Task: estimate the HSE06 result for RuNbGe in No. 187 (remark: doubtful: it includes the strain energy of another functional's geometry).
Answer: E_f -0.53 eV atom⁻¹

Task: estimate the r²SCAN result for CaCdFe2Ge4O12 in C2.
Answer: E_f -1.88 eV atom⁻¹